| Crystal | Symmetry | Theory | Compression modulus [GPa] |
|---|---|---|---|
| Cu4In3Bi | Pmm2 | MACE-MPA-0 (machine-learned potential) | 62 |
| tetragonal MgTl2SiTe4 | I-42m | PET-OMat-S (machine-learned potential) | 20 |
| Ca2MnBr6 | C2/m | rVV10 | 19 |
| rhombohedral LaIrAs2 | R-3m | PBEsol | 126 |
| tetragonal MgPt4Zn2Ge | P4/mmm | PBEsol | 182 |
| NiAgSe3 | C2/m | MACE-MPA-0 (machine-learned potential) | 71 |
| rhombohedral Ag2MnSnBr6 | R-3 | PET-OMat-S (machine-learned potential) | 27 |
| cubic Ta4SiSe8 | F-43m | PET-MAD-S 1.6 (machine-learned potential) | 74 |
| tetragonal Ba4Sr4Ca5 | I4/m | PBEsol | 13 |
| hexagonal ZrPdAg | P6_3/mmc | PBEsol | 148 |
| orthorhombic InGa2BP4 | Amm2 | SevenNet-l3i5 (machine-learned potential) | 68 |
| SrCa2PSb | P4mm | r2SCAN | 29 |
| tetragonal K2MgGeSe4 | I-42m | PBEsol | 25 |
| monoclinic ordered Mg0.75Zn0.25CN2 | C2 | PET-OMat-S (machine-learned potential) | 62 |
| tetragonal YNiAl5 | P4/mmm | HSE06 | 96 |
| SrY4Se5 | R-3m | PBEsol | 76 |
| Hf4ZrS4Se6 | Cm | rVV10 | 37 |
| tetragonal Cs2MgI4 | I4/mmm | vdW-DF2 | 13 |
| tetragonal Y5CuIn4 | P4/mmm | PBEsol | 66 |
| orthorhombic Zr2PtNi | Pmn2_1 | PBEsol | 164 |
| Pd2AgSn | Fm-3m | HSE06 | 139 |
| HfZrTi3N5 | I4mm | PET-OMAD-S (machine-learned potential) | 260 |
| tetragonal ScPt2In | P4/mmm | PBEsol | 159 |
| monoclinic PdPt7Zn3 | Cm | PET-OMAD-S (machine-learned potential) | 209 |
| monoclinic Sr2Ni6Sn | C2/m | PET-OMat-S (machine-learned potential) | 78 |
| tetragonal ordered Ba0.5Sr0.5Po | P4/mmm | HSE06 | 27 |
| trigonal Ca6CuPtAu | P312 | PET-MAD-S 1.6 (machine-learned potential) | 31 |
| tetragonal Co2PtNi | I4/mmm | EAM (force field) | 196 |
| hexagonal RbAlPH | P6_3mc | PBEsol | 41 |
| monoclinic Bi5SbS9 | Cm | MACE-MPA-0+D3(BJ) (machine-learned potential) | 30 |
| monoclinic ordered Al0.5In0.5As0.25Sb0.75 | C2 | MACE-MPA-0 (machine-learned potential) | 48 |
| tetragonal CoNiAu2Sn8 | I4/mmm | MACE-MPA-0 (machine-learned potential) | 76 |